Computed values

CdSnO3 (cadmium metastannate) (R32), biaxially strained by -1.5% in the (0001) plane by PBEsol → lattice strain perpendicular to the (0001) planes 1.560 %
Sc2Nb2CN3 (R-3m), biaxially strained by -1% in the (0001) plane by PBEsol → lattice strain perpendicular to the (0001) planes 0.645 %
Ge7Si3 (R3m), biaxially strained by +1.5% in the (0001) plane by PBEsol → lattice strain perpendicular to the (0001) planes -0.584 %
mitrofanovite Pt3Te4, biaxially strained by +1.6% in the (0001) plane by PBE+D3(BJ) → lattice strain perpendicular to the (0001) planes -1.861 %
Ta3V8W (R3m), +2.4% biaxial strain in the (0001) plane by PBE → lattice strain perpendicular to the (0001) planes -2.652 %
CdCl2-type cobaltous chloride, biaxially strained by -2.25% in the (0001) plane by rev-vdW-DF2 → lattice strain perpendicular to the (0001) planes 1.431 %
Cd4SSe2Te (P3m1), -0.5% biaxial strain in the (0001) plane by r²SCAN → lattice strain perpendicular to the (0001) planes 0.453 %
NiZnInBi (P3m1), +0.5% biaxial strain in the (0001) plane by PBEsol → lattice strain perpendicular to the (0001) planes -0.345 %
Sc2GaAlO6 (R3), biaxially strained by -3% in the (0001) plane by PBEsol → lattice strain perpendicular to the (0001) planes 2.576 %
Ca3WO6 (tricalcium tungstate) (R-3), biaxially strained by -2% in the (0001) plane by r²SCAN → lattice strain perpendicular to the (0001) planes 2.137 %
Au4Ag5Sn3 (P3m1), biaxially strained by +1.2% in the (0001) plane by PBEsol → lattice strain perpendicular to the (0001) planes -1.023 %
3R-molybdenum(IV) selenide (R3m), biaxially strained by -1.5% in the (0001) plane by PBE+D3(BJ) → lattice strain perpendicular to the (0001) planes 0.937 %
moissanite-6H (carborundum), biaxially strained by -0.8% in the (0001) plane by PBE → lattice strain perpendicular to the (0001) planes 0.165 %
TaNbW2S4Se4 (P-6m2), biaxially strained by +1.6% in the (0001) plane by PBE+D3(BJ) → lattice strain perpendicular to the (0001) planes -0.370 %
HgZn2O3 (R3), biaxially strained by +2.4% in the (0001) plane by PBEsol → lattice strain perpendicular to the (0001) planes -2.347 %
In5GaN6 (P3m1), -3% biaxial strain in the (0001) plane by PBEsol → lattice strain perpendicular to the (0001) planes 2.135 %
Mg4As2O9 (P-3c1), biaxially strained by -1.2% in the (0001) plane by PBE → lattice strain perpendicular to the (0001) planes 0.536 %
Nb2C (niobium hemicarbide) (P-3m1), biaxially strained by +0.5% in the (0001) plane by PBEsol → lattice strain perpendicular to the (0001) planes -0.309 %
SiC3 (R3m), biaxially strained by +0.75% in the (0001) plane by PBEsol → lattice strain perpendicular to the (0001) planes -0.155 %
Ba3CdTa2O9 (barium cadmium tantalate) (P-3m1), biaxially strained by -0.75% in the (0001) plane by PBE → lattice strain perpendicular to the (0001) planes 0.603 %
WMo2ReS8 (P-6m2), biaxially strained by +2.4% in the (0001) plane by PBE+D3(BJ) → lattice strain perpendicular to the (0001) planes -0.956 %
hR3-calcium disilicide, biaxially strained by -1.2% in the (0001) plane by PBEsol → lattice strain perpendicular to the (0001) planes 0.486 %
Ga3B2As4Sb (R3m), biaxially strained by -1% in the (0001) plane by PBE → lattice strain perpendicular to the (0001) planes 0.368 %
In2SeS (P-6m2), biaxially strained by +1% in the (0001) plane by r2SCAN+D3(BJ) → lattice strain perpendicular to the (0001) planes -0.692 %